DFT results

| Compound | Space group | Case | Method | Remark | Result |
|---|---|---|---|---|---|
| H₃PO₄-induced splitting of SiF₃-NHBH₂ (SiBN model cluster) at its Si–N bond under aqueous conditions | - | 3 added explicit waters, c(etchant) = 1 mol/L, along the associative path | ωB97M-V/C-PCM//B3LYP-D4 | this method missed its lab check; in ωB97M-V/SMD it lies below a neighboring minimum, so is no barrier from that side | relative Gibbs energy of TS3 (Si-N scission, 25 °C, separated reactants = 0) 29.9 kJ/mol |
| aqueous TaO(OH)₂-OTaO(OH)₂ + OH⁻ reaction (Ta–O cleavage, Ta₂O₅ cluster model) | - | hydrolysis reaction, 4 additional explicit waters, etchant concentration 1 mol/L | ωB97M-V/C-PCM//B3LYP-D4 | this method missed its lab check; the change with temperature is unreliable; the metal has fewer neighbors than in many solids, so may react far more easily than its film; the metal may hold too few waters; ωB97M-V's barriers on metals are below measured ones; forms with a further bridge, which can be much lower, were left out | log10 of the Eyring rate constant per bond (s⁻¹) at 80 °C and 1 M etchant 2.3 |
| monoclinic hafnium(IV) oxide | P2₁/c, No. 14 | In–Nb complex (In(Hf)–Nb(Hf)), charge -1, spin 1/2, about C1 symmetry, nucleus: In with 7 O at 2.12 to 2.39 Å, part of the defect, 3.84 Å from the atom with the most spin | DD-PBE0 on HSE06 geometries | the isotropic part lacks core polarization | indium-115 isotropic HFC constant 94.7 MHz; anisotropic ¹¹⁵In hyperfine interaction constant b (A∥ = a + 2b) 1.89 MHz |
| 4H-carborundum | - | P–P complex (P(C)–P(Si)), 4H polytype, charge +1, spin 1/2, on the hexagonal site of C and the quasi-cubic site of Si, about Cs symmetry, nucleus: Si with 4 C at 1.88 to 1.89 Å, 2.77 Å from the atom with the most spin, mean of 2 alike | r²SCAN on HSE06 geometries | this charge is never the stable one | net spin within the atom's Voronoi cell 0.043 electrons |
| single Co adatom on Mo(110) with Pb in a quarter of its top layer | - | - | r²SCAN+rVV10 | this method missed its lab check on metal adatoms; the added element's arrangement is assumed; one such structure, met by chance | adsorption energy relative to the gas-phase atom after incorporation into or restructuring of the surface -4.991 eV |
| bare TiN(100) surface | - | C atom (in C6H5CoO; bonded to O and Co, and to Ti of the surface) of the adsorbed product of the step CoCp(CO)2 → Co(C5H5)(CO)* + CO*, coverage 0.86 × 10¹⁴ cm⁻² | r²SCAN ΔSCF on r²SCAN+rVV10 geometries | its lab check passed, but had no case like this; the product may have lower forms | C 1s binding energy (referenced to the Fermi level, calibrated to one measured line) 285.46 eV |
| amorphous indium gallium zinc oxide with an atomic ratio of In:Ga:Zn = 1:1:2 | - | Ga atom (bonded to 4 O; 2.70 Å from the defect) at an O vacancy (charge +2; the missing O was bonded to 1 Ga and 3 Zn; nearest metals Zn at 2.2 Å, Zn at 2.3 Å, Zn at 2.3 Å, Ga at 2.7 Å and Zn at 3.2 Å) | LAK on r²SCAN geometries | such values missed their lab check; a learned potential made the glass | ⁷¹Ga quadrupole coupling C_Q (eQV_zz/h) -23.1 MHz |
| tetragonal ZrSiO₄ (zirconium(IV) silicate) | I4₁/amd, No. 141 | Al–N complex (Al(Si)–N(O)), lowest-energy structure taken separately for each charge | DD-r²SCAN | the supercell may bias an open shell's anisotropy; not checked against measurements | dΔE_f/dε for (001) in-plane biaxial strain (positive in tension), q = +3, εF = 0 at the VBM -207 meV/%; strain derivative of the defect formation energy for uniaxial stress along [100] (tensile strain positive), charge state +3, EF at the VBM, minimum over defect orientations -118 meV/%; upper limit over orientations of the formation energy vs. tensile strain slope, uniaxial stress along [100], charge +3, Fermi energy at the valence band edge -79 meV/% |